Computed values

With DFT (r2SCAN), we obtain for monoclinic Y3Rh7Si4 (space group C2/m, #12) a worst-axis ρ0λ of 47.3 ×10⁻¹⁶ Ω m².

Calculations on orthorhombic MnSn2S4 (space group Imma, #74) with DFT (r2SCAN) yield a magnetic moment of 0.6 μ_B/atom.